Simulation summary

With r²SCAN, we obtain for cubic perovskite BaRuO3 in Pm-3m (no spin) a density of 7.44 g/cm³, a cohesive energy of 5.33 eV/atom and a states at Fermi level of 1.194 per eV per atom.
With GGA-PBE, we obtain for Sr₂Nb₅O₉ in P4/mmm a net magnetic moment of 0.00 μB per atom.
Calculations on Sm₃Fe₃WO₁₂ in P1 with a learned potential, on a structure that the potential relaxed and DFT didn't yield a volume by a learned potential, on a structure that it relaxed and DFT didn't of 12.05 Å³ per atom, a formation energy by a learned potential, on a structure that it relaxed and DFT didn't of -2.666 eV per atom and an energy above rivals by a learned potential, on a structure that it relaxed and DFT didn't of 87 meV per atom.
Calculations on La₂HgF₈ in Immm with r²SCAN yield a density of 7.29 g/cm³, an energy above competing phases of 83 meV/atom and a cohesive energy of 5.03 eV/atom.
With r2SCAN+rVV10, we obtain for CsInSe2 in I4/mcm a density of 5.15 g/cm³, an energy above competing phases of 31 meV/atom and a cohesive energy of 3.33 eV/atom.
Calculations on NaTmS2 in R-3m with HSE (remark: 4f levels left out) yield a computed band gap of 3.20 eV.
Calculations on La(OH)3·H2O in Pm with r2SCAN+D4 yield a volume of 9.1 Å³ per atom.
Calculations on MoNi₇ in Fm3̄m with GGA-PBE yield a formation energy of 0.03 eV per atom.